| Crystal | Symmetry | Case | Functional | Number of surviving Al vacancies | Number of surviving As vacancies | Number of displaced atoms remaining (interstitial, off-site or antisite) | N_repl (same-species replacements) | Final PKA displacement [Å] |
|---|---|---|---|---|---|---|---|---|
| cubic AlAs (aluminum arsenide) | F-43m, No. 216 | primary Al recoil, bonded to 4 As, 144-atom cell at 0 K, kicked along [1 1 0.17], 28° from pointing at a bonded neighbour, on a line that passes 0.5 Å from the Al atom 4.0 Å ahead, one trajectory after a recoil of 17.2 eV | r²SCAN molecular dynamics | 1 | 0.00 | 1 | 0.00 | 4.8 |